Simulation summary

Compound & Space group & System & Theory & Remark & Result \\
\hline
lead cadmium sulfide Pb$_{5}$CdS$_{6}$ & No. 164 & (10$\bar{1}$0) surface plane, 10.7 Å film & HSE06 & - & electron affinity (EA) 3.78 eV \\
Ir$_{2}$Sb$_{2}$TeS & No. 4 & - & MACE-MPA-0+D3(BJ) (machine-learned potential) & - & mean atomic volume 20.3 Å³/atom \\
Cd$_{3}$MgNa$_{2}$Cs$_{2}$Sb$_{4}$ & No. 8 & - & SevenNet-0 (machine-learned potential) & - & mean atomic volume 35.1 Å³/atom \\
francium rubidium niobium telluride Fr$_{2}$RbNbTe$_{4}$ & No. 121 & (100) surface plane, 18.4 Å film & HSE06 & doubtful: the cells may differ in a second way, such as a distortion that only some of them made, so their differences needn't come from the stated change & theoretical smallest direct gap 1.848 eV \\